Within hybrid DFT (HSE06), BeB2C4 (space group Cm, monoclinic) is found to have a theoretical band gap of 0.43 eV.

Within r2SCAN+U, Zn2FeScO5 (space group Pca21) is found to have a density of 4.96 g/cm³ and an energy above competing phases of 15 meV/atom.

Within r2SCAN+rVV10, SnSe3 (space group Pnma, orthorhombic) is found to have a density of 5.20 g/cm³, an energy above competing phases of 63 meV/atom, a cohesive energy of 3.16 eV/atom and a states at Fermi level of 0.09 per eV per atom.

Mn3Fe9O16 (space group P21/m, monoclinic) was studied in r2SCAN+U, where its theoretical least direct gap equals 0.54 eV.

Within DFT (r2SCAN), CaMg3Nb5 (space group C2/m) is found to have a net moment of 0.00 μB/atom.

Within r2SCAN+U, by a search for non-collinear orders, Li4Mn9Fe2GeO16 (space group P-4m2, tetragonal) is found to have a net moment with spins free to turn of 6.16 μB per formula unit.

Fe4Rh3Pd (space group P4/mmm) was studied in DFT (r2SCAN) (remark: the magnetic order is undecided), where its net moment equals 2.09 μB/atom.

LaMo2O6 (space group P21, monoclinic) was studied in r2SCAN+DMFT at 600 K, paramagnetic, where its largest instantaneous local moment along one axis by DMFT equals 2.15 μB and its paramagnet's largest lasting local moment along one axis by DMFT equals 1.80 μB.

Within r2SCAN+U, YTi2O5 (space group Cc, monoclinic) is found to have a density of 4.55 g/cm³ and an energy above competing phases of 96 meV/atom.

Within r2SCAN+U, FeScRuO5 (space group C2/m, monoclinic) is found to have a volume of 11.4 Å³/atom.

Within DFT (r2SCAN), Cu2PtSi (space group P21/m) is found to have a density of 10.98 g/cm³, an energy above competing phases of 11 meV/atom, a cohesive energy of 4.87 eV/atom and a states at Fermi level of 0.27 per eV per atom.

BeV2O6 (space group P2) was studied in hybrid DFT (HSE06), where its net moment equals 0.00 μB/atom.

Within r2SCAN+rVV10, V3Se5 (space group C2/m, monoclinic) is found to have a density of 5.67 g/cm³, an energy above competing phases of 5 meV/atom and a states at Fermi level of 0.22 per eV per atom.

Within G0W0 from HSE06, copper stannate (CuSnO3) (space group P-1, triclinic) (start: HSE06) is found to have a band gap by G0W0 from HSE06 of 3.98 eV, a least direct gap within one spin by G0W0 from HSE06 of 4.09 eV, a splitting of the conduction edge between the spins by G0W0 from HSE06 of 0.00 eV and a splitting of the valence edge between the spins by G0W0 from HSE06 of 0.00 eV.

Within r2SCAN+rVV10, ZnIn2SnO6 (space group Pna21) is found to have a density of 6.78 g/cm³, an energy above competing phases of 45 meV/atom and a cohesive energy of 4.58 eV/atom.

SiSb4 (space group R-3m, rhombohedral) was studied in r2SCAN+rVV10, where its net moment equals 0.00 μB/atom.

Within DFT (r2SCAN), Mn6SiB2 (space group Immm, orthorhombic) is found to have a volume of 10.5 Å³/atom.

Within DFT (r2SCAN), Fe9Si (210) (space group P4/mmm, tetragonal) is found to have a surface energy of 2.39 J/m2.

Ti3CoB (space group Pm-3m) (double counting: fixed, bands: r2scan, kelvin: 600) was studied in r2SCAN+DMFT at 600 K with a fixed double counting, where its magnetic ions' share of the states at the poorer edge of the gap by DMFT, taken as 0 if there is no gap or a wide band sets it equals 0.00 %.

magnesium orthosilicate (Mg2SiO4) (space group Pbam, orthorhombic) was studied in DFT (r2SCAN), where its density equals 3.80 g/cm³, its energy above competing phases equals 171 meV/atom and its cohesive energy equals 5.69 eV/atom. In experiments on Mg2SiO4 (olivine, Pnma), the density is 3.27 g/cm³.

Within r2SCAN+U, MnAlZrO5 (space group P-1, triclinic) is found to have a density of 4.65 g/cm³ and an energy above competing phases of 36 meV/atom.

La4O5 (space group I4/m) was studied in DFT (r2SCAN), where its volume equals 18.4 Å³/atom.

Within DFT (r2SCAN), the (0001) surface of Mn2Ni3Ga (space group P-3m1) is found to have a surface energy of 1.67 J/m2.

MgNiGeO4 (space group Imma) was studied in hybrid DFT (HSE06), where its largest atomic moment equals 1.69 μB, its magnetisation equals 0.00 T and its lead of parallel spins over the best other order equals -93 meV per magnetic atom.